Computed values

formula & space group & case & method & remark & electron effective mass [m0] \\
\hline
Cd$_2$Zn$_4$S$_2$TeSe$_3$ & Cm & ε = +2% along [001], all other strain components zero & PBEsol & - & 0.09 \\
ordered Mg$_{0.125}$Hg$_{0.5}$Zn$_{0.375}$S & P3m1 & - & PBEsol & - & 0.07 \\
Si2HCl5 & P21/c & - & vdW-DF2 & - & 4.47 \\
Ba$_2$Bi$_2$O$_7$ & C2/m & - & PBEsol & - & 0.55 \\
ordered CdMnS$_{0.5}$Se$_{1.5}$ & P1 & +2.4% strain applied along the [001] axis & PBEsol & - & 0.20 \\
Sr$_3$Hf$_2$S$_7$ & I4/mmm & in the Ba$_3$Hf$_2$S$_7$ lattice & SCAN+rVV10 & - & 0.27 \\
C$_{10}$H$_8$N$_2$ & P2$_1$/c & under 3 GPa pressure & r2SCAN+rVV10 & - & 3.15 \\
Rb$_2$Al$_2$As$_2$O & C2/m & - & LDA & - & 0.33 \\
AgAlSe$_2$ & P3m1 & - & LDA & - & 0.09 \\
Y3ScO6 & R3 & +1.6% uniaxial strain along [0001], other dimensions held & HSE06 & doubtful & 0.60 \\
C$_8$H$_{18}$As$_2$O$_4$ & C2/m & - & HISS & - & 1.90 \\
WS$_3$ & P2$_1$/c & - & r2SCAN & - & 0.43 \\